DFT results

## Na₃In₂Cl₅ (#12)
PBE0@PBE results
calculated smallest direct gap: 4.413 eV